Computed values

* ordered W₀.₅Mo₀.₅Se₂ (P6̄m2, No. 187), +2.4% biaxial strain parallel to (0001): PBE+D3(BJ) softest optical mode frequency at q = 0 (negative if unstable) 26.92 1/cm
* BaO (P4/nmm, No. 129), in the unit cell of PbO: r2SCAN+rVV10 softest optical mode frequency at q = 0 (negative if unstable) 120.8 1/cm